Computed values

zincite (zinc oxide), Pd interstitial migration, path: the lowest for long-range travel within one plane, charge +1
functional: r2SCAN
remark: not checked against measurements
E_m: 0.52 eV

niobium nitride (NbN) (P6̄m2), Na interstitial migration
functional: optB86b-vdW on r2SCAN geometries
remark: not checked against measurements
activation energy for migration in the [001] direction: 2.17 eV
migration energy for three-dimensional diffusion: 2.90 eV
dissolution energy of Na at the rate-limiting saddle point (reference: bulk sodium): 11.97 eV

ZrN (Fm-3m), Sb migration by the vacancy mechanism, on N's site, paired with a vacancy of N
functional: optB86b-vdW on r2SCAN geometries
remark: not checked against measurements; activation energies built on it missed their lab check
migration energy for three-dimensional diffusion: 3.18 eV
E_saddle,max (solute hops) − E_min (solute–vacancy pair): 2.72 eV

tantalum hemicarbide (Ta₂C) (P3̄m1), Li diffusion via vacancies, substitutional on the Ta site, paired with V_Ta
functional: RPBE on r2SCAN geometries
remark: not checked against measurements; activation energies built on it missed their lab check
barrier to migration parallel to the (001) plane: 3.56 eV
upper bound on the 3D migration barrier: 5.86 eV
E_saddle,max (solute hops) − E_min (solute–vacancy pair): 2.31 eV

molybdenum disilicide (MoSi₂) (I4/mmm), native Si interstitial
functional: r2SCAN
remark: this method missed its lab check on diffusion in compounds; a lower path may exist
migration energy along the c axis: 2.71 eV

palladium silicide (Pd₂Si) (P6̄2m), In interstitial migration
functional: PBEsol on r2SCAN geometries
remark: not checked against measurements
activation energy for migration in the [001] direction: 2.90 eV
dissolution energy of In at the rate-limiting saddle point (reference: bulk indium): 3.56 eV

WC (P-6m2), Zn migration by the vacancy mechanism, on C's site, paired with a vacancy of C
functional: optB86b-vdW on r2SCAN geometries
remark: not checked against measurements; activation energies built on it missed their lab check
barrier to migration parallel to the (001) plane: 2.86 eV
upper bound on the 3D migration barrier: 5.69 eV
E_saddle,max (solute hops) − E_min (solute–vacancy pair): 1.19 eV

zirconium carbide (ZrC) (Fm3̄m), Ti interstitial migration
functional: PBEsol on r2SCAN geometries
remark: not checked against measurements
migration energy for three-dimensional diffusion: 1.58 eV
dissolution energy of Ti at the rate-limiting saddle point (reference: bulk titanium): 7.83 eV

CoSi2 (Fm-3m), Pt migration by the vacancy mechanism, starting from Pt on Si's site and a vacancy of Si, whose lowest pair has Pt moved to Co's site
functional: r2SCAN
remark: not checked against measurements; a structure wasn't relaxed in its final electronic state; an upper bound; activation energies built on it missed their lab check
migration energy for three-dimensional diffusion: 2.14 eV
E_saddle,max (solute hops) − E_min (solute–vacancy pair): 2.01 eV

diffusion of the pair of substitutional Ge and a vacancy on Si sites in bulk C11b WSi2
functional: RPBE
remark: not checked against measurements
migration energy barrier: 0.75 eV

niobium diboride (NbB₂) (P6/mmm), Be interstitial migration
functional: RPBE on r2SCAN geometries
remark: not checked against measurements
barrier to migration parallel to the (001) plane: 1.55 eV
migration energy for three-dimensional diffusion: 1.64 eV
dissolution energy of Be at the rate-limiting saddle point (reference: bulk beryllium): 6.40 eV
ΔE (true interstitial − most stable form, on a host atom's site): 0.80 eV
diffusion barrier between interstitial sites, excluding paths that rest on a host atom's site: 0.75 eV

diffusion of the Si self-interstitial along the coincidence interface of tetragonal MoSi2(110) with Ta-terminated WC-type TaN(0001), 4:9 supercell match, relative rotation 0.1°, with the strain (2.8% and 2.5%) applied to TaN
functional: r2SCAN
remark: this method missed its lab check; an idealized interface
energy barrier to migration along [1̄11]: 1.00 eV
E_m (in-plane, ⊥ [1̄11]): 1.00 eV
minimum migration barrier over directions, relative to the bulk value: 0.58 eV
migration barrier in the easiest direction minus the bulk's, plus the segregation energy: -1.36 eV

Σ3 (112)[11̄0] symmetric tilt grain-boundary diffusion of interstitial N in CsCl-type RhAl
functional: PBEsol
remark: not checked against measurements
energy barrier to migration along [11̄0]: 1.40 eV
energy barrier to migration along [111̄]: 1.77 eV
minimum migration barrier over directions, relative to the bulk value: 1.28 eV
migration barrier in the easiest direction minus the bulk's, plus the segregation energy: -0.72 eV

TiAlN₂ (I4₁/amd), Cd interstitial migration, atomically ordered alloy
functional: PBEsol on r2SCAN geometries
remark: not checked against measurements; a lower, disordered structure isn't counted
activation energy for migration in the [100] direction: 2.09 eV
migration energy for three-dimensional diffusion: 2.34 eV
dissolution energy of Cd at the rate-limiting saddle point (reference: bulk cadmium): 14.20 eV

tungsten (W) (Pm3̄n), vanadium diffusion via vacancies, substitutional on the W site, paired with V_W
functional: optB86b-vdW on r2SCAN geometries
remark: not checked against measurements
activation energy for migration in the [100] direction: 2.59 eV
upper bound on the 3D migration barrier: 2.74 eV
E_saddle,max (solute hops) − E_min (solute–vacancy pair): 2.28 eV
solute–vacancy binding enthalpy at 0 K (positive when the pair is bound): -0.08 eV

diffusion of the pair of substitutional Mn and a vacancy on Ni sites along the Σ5 (310)[001] symmetric tilt grain boundary in CsCl-type NiAl
functional: r2SCAN
remark: not checked against measurements; a lower path may exist
energy barrier to migration along [001]: 1.91 eV
energy barrier to migration along [13̄0]: 4.04 eV
minimum migration barrier over directions, relative to the bulk value: -0.93 eV
migration barrier in the easiest direction minus the bulk's, plus the segregation energy: -2.09 eV